formula & space group & theory & partial DOS of Ba 5d states at E_F per eV and Ba atom & partial DOS of Zn 3d states at E_F per eV and Zn atom & partial DOS of Al 3p states at E_F per eV and Al atom & partial DOS of Si 3p states at E_F per eV and Si atom \\
\hline
BaZn₂AlSi & No. 107 & r2SCAN & 0.38 & 0.013 & 0.52 & 0.36 \\